Relaxed structures from a DFT study of the gas-phase protolysis WOClI3 + HI → WOI4 + HCl

They can include metastable forms and fragments. Learned potentials proposed many of the starting structures.

A free molecule (4 I, 1 O and 1 W atoms, singlet), relaxed in ωB97X-D3(BJ):
6
pbc="F F F"
W -0.134 0.032 0.047
I -0.546 -1.894 -1.688
I 0.674 -1.834 1.707
I 0.221 1.612 -2.021
I 1.441 1.67 1.366
O -1.657 0.413 0.589
